Calculated properties

Task: estimate the r2SCAN result for the S-for-Mo substitution at the coincidence interface of Ru(0001) on tetragonal MoSi2(110) (areal solute density 1/1.24 nm⁻², commensurate 7:19 surface cells, θ = 4.2°, ε(Ru) = 1.6%, 1.3%) (remark: not checked against measurements; an idealized interface, with no sites tried inside the Ru; the conductor would break within itself first).
Answer: surface segregation energy (bulk MoSi2 substitutional site → Ru fracture face, negative if segregation is favored) -7.08 eV